First-principles data

At the RPBE level, the (011) surface plane of Cu4Pr3Sn4 (Immm, #71) (remark: on (011), next to Pr and Sn) shows a DFT-RPBE H2 dissociation barrier starting from the gas-phase molecule of 0.61 eV, a transition-state energy E_TS for dissociative adsorption of H2 with the RPBE functional of 0.61 eV and a final-state energy E_FS for H2 dissociation (adjacent fragments, RPBE) of 0.06 eV.
At the RPBE level, the (100) surface of NiSbSe (P213) (remark: on (100), next to Ni and Se) shows a DFT-RPBE H2 dissociation barrier starting from the gas-phase molecule of 0.937 eV, a transition-state energy E_TS for dissociative adsorption of H2 with the RPBE functional of 0.94 eV and a final-state energy E_FS for H2 dissociation (adjacent fragments, RPBE) of 0.88 eV.
According to RPBE, the (010) surface plane of CdCu2GeSe3Te (Cm, #8) (remark: on (010), next to Cu) has a DFT-RPBE H2 dissociation barrier starting from the gas-phase molecule of 1.011 eV and a transition-state energy E_TS for dissociative adsorption of H2 with the RPBE functional of 1.01 eV.
At the RPBE level, the (102) surface plane of As4Ga2SiZn (I-42m, #121) (remark: on (102), next to As and Ga) shows a DFT-RPBE H2 dissociation barrier starting from the gas-phase molecule of 0.803 eV, a transition-state energy E_TS for dissociative adsorption of H2 with the RPBE functional of 0.80 eV and a final-state energy E_FS for H2 dissociation (adjacent fragments, RPBE) of -0.04 eV.